[rev-vdW-DF2] formation of cyclo[C(CH2CH3)CH2CH2CHCH]* and H* from cyclo[C(CH2CH3)CH2CH2CH2CH]* on the Ru(10-15) facet: C-H distance in the transition state (breaking bond) = 1.54 Å, magnitude of the transition state's imaginary frequency (rigid slab) = 885 cm-1, net Bader charge on the adsorbate in the transition state = -0.26 e, zero-point correction to the forward barrier = -0.12 eV
[rev-vdW-DF2] reaction Ir(acac)* → Ir(CH3C(O)CC(CH3)O)* + H* on Ir(111), acac: acetylacetonate: C-H distance in the transition state (breaking bond) = 1.50 Å, magnitude of the transition state's imaginary frequency (rigid slab) = 804 cm-1, net Bader charge on the adsorbate in the transition state = -0.28 e, zero-point correction to the forward barrier = -0.15 eV
[rev-vdW-DF2] surface reaction C2H2_ads → CHC_ads + H_ads on Mo(110) with 10.7 × 10¹⁴ cm⁻² of preadsorbed O, 1.12 nm² cell (remark: the layer has a lower arrangement that the search missed; the layer rearranges into a higher form than its reference, and a lower one may exist): C-H distance in the transition state (breaking bond) = 1.44 Å, magnitude of the transition state's imaginary frequency (rigid slab) = 984 cm-1, net Bader charge on the adsorbate in the transition state = -1.14 e, zero-point correction to the forward barrier = -0.18 eV
[rev-vdW-DF2] *CH2CHCH2 + *O → *CH2CHCH + *OH on Rh(111): C-H distance in the transition state (breaking bond) = 1.45 Å, H-O distance in the transition state (forming bond) = 1.30 Å, magnitude of the transition state's imaginary frequency (rigid slab) = 1641 cm-1, net Bader charge on the adsorbate in the transition state = -0.84 e, zero-point correction to the forward barrier = -0.20 eV